compound & symmetry & method & frequency of the highest optical mode at Γ calculated with the HSE06 hybrid functional, neglecting LO–TO splitting [cm⁻¹] \\
\hline
strontium orthovanadate & No. 64 & hybrid DFT (HSE06) & 887 \\